Calculated properties

When Y2Pd4P3 [I-4m2] is calculated with DFT (r2SCAN), the real part of the relative permittivity at 633 nm is 2.2 and the imaginary part of the dielectric function at 633 nm is 15. We ran DFT (r2SCAN) on Mg₅Bi [Cmmm] and found that its real part of the relative permittivity at 633 nm is -18 and its imaginary part of the dielectric function at 633 nm is 20. We ran DFT (r2SCAN) on GdFe₄B [P6/mmm] and found that its real part of the relative permittivity at 633 nm is -0.05 and its imaginary part of the dielectric function at 633 nm is 25. We ran DFT (r2SCAN) on Y3PdIn2Al3 [P-62m] and found that its real part of the relative permittivity at 633 nm is 3.3 and its imaginary part of the dielectric function at 633 nm is 19.